At the DFT-r2SCAN level, NaNbO2F2 in P21/c shows an upper limit of the phonon spectrum of 940 cm-1, an average phonon frequency of 314 cm-1, a θ_D (from mean phonon frequency) of 603 K, a largest phonon band gap of 16 cm-1, a zero-point vibrational energy of 58.4 meV per atom and a specific heat at constant volume at 298 K of 0.650 J g⁻¹ K⁻¹. At the DFT-r2SCAN level, potassium gallium hydride in Pnma shows an upper limit of the phonon spectrum of 1904 cm-1, a frequency of the highest longitudinal optical (LO) mode at the Γ point of 1904 cm-1, an average phonon frequency of 708 cm-1, a θ_D (from mean phonon frequency) of 1358 K, a largest phonon band gap of 916 cm-1 and a zero-point vibrational energy of 131.6 meV per atom. At the r2SCAN+rVV10 level, C4H6CuO6 in P21/c shows an upper limit of the phonon spectrum of 3084 cm-1, a frequency of the highest longitudinal optical (LO) mode at the Γ point of 3084 cm-1, an average phonon frequency of 997 cm-1, a θ_D (from mean phonon frequency) of 1913 K, a largest phonon band gap of 1106 cm-1 and a zero-point vibrational energy of 185.5 meV per atom. According to DFT-r2SCAN, BaBiO(BO3) in Pnma has an upper limit of the phonon spectrum of 1373 cm-1, a frequency of the highest longitudinal optical (LO) mode at the Γ point of 1373 cm-1, an average phonon frequency of 403 cm-1, a θ_D (from mean phonon frequency) of 774 K, a largest phonon band gap of 292 cm-1 and a zero-point vibrational energy of 75.0 meV per atom.